DFT results

Compound & Symmetry & System & Method & Remark & Result \\
\hline
MgAg2SiS4 & P-42m & - & PBEsol & - & C$_{13}$ 59.29 GPa; C$_{33}$ 86.19 GPa; C$_{44}$ 25.39 GPa; polycrystalline Poisson's ratio ν (Hill average) 0.377; polycrystalline P-wave velocity 4.872 km s⁻¹; polycrystalline transverse sound velocity 2.166 km s⁻¹ \\
ordered Sn$_{0.125}$Ge$_{0.875}$ & #25 & - & rSCAN & doubtful: it includes the strain energy of another functional's geometry & ΔH$_f$ 0.03 eV/atom \\
MgCaZn3Se5 & Imm2 & - & SevenNet-l3i5 (machine-learned potential) & - & G$_H$ 14.87 GPa; Young's modulus E in the Hill approximation 40.42 GPa; polycrystalline Poisson's ratio ν (Hill average) 0.359; polycrystalline P-wave velocity 4.047 km s⁻¹; polycrystalline transverse sound velocity 1.899 km s⁻¹; Debye characteristic temperature from elastic data 213.8 K \\
RbK₂LuBr₆ & R3, No. 146 & - & vdW-DF2 & - & cell volume per atom 40.5 Å³/atom \\
In$_2$Si$_2$Te$_3$S$_3$ & #8 & - & r2SCAN+D3(BJ) & - & CBM effective mass 0.33 m0 \\
Li$_2$Be$_2$PAs & #187 & - & PBEsol & - & CBM effective mass 0.25 m0 \\
2H-WTe$_2$ & - & +1% uniaxial strain along [0001] & r2SCAN+rVV10 & without LO-TO splitting & highest Γ-point phonon frequency 245 1/cm \\
TaIr & P4/mmm & +1% uniaxial strain along [100] & HSE06 & - & calculated electronic band gap 0.00 eV \\
BaLaTe$_2$ & #166 & +2% biaxial strain in the (0001) plane & SevenNet-0 (machine-learned potential) & without LO-TO splitting & highest Γ-point phonon frequency 96 1/cm \\
InAu2Al & P4/mmm & - & LDA & - & average DOS within approximately ±0.2 eV of the Fermi level 0.353 states/eV per atom; avg. Fermi velocity v$_F$ 10.86 10⁵ m/s \\
Rb$_2$SBr$_4$I$_2$ & #12 & - & optB88-vdW & doubtful & harmonic mean of the directional hole effective masses 0.948 m0 \\
ScCuNiSn & #216 & on the lattice of ScPtNiSn & r²SCAN & - & net magnetization 0.00 Bohr magnetons per atom \\
Zn$_2$Sn & #225 & - & HSE06 & - & cell volume per atom 22.0 Å³/atom \\
Fe2Pd5Pt & I4/mmm & - & r²SCAN & - & cell volume per atom 14.4 Å³/atom \\
Pt4S3Se5 & P3m1 & +2% biaxial strain in the (0001) plane & r2SCAN+D3(BJ) & - & lowest optical phonon frequency at Γ (imaginary shown as negative) 26.18 1/cm \\
CaMgZnAl & #216 & - & HSE06 & - & cell volume per atom 21.5 Å³/atom \\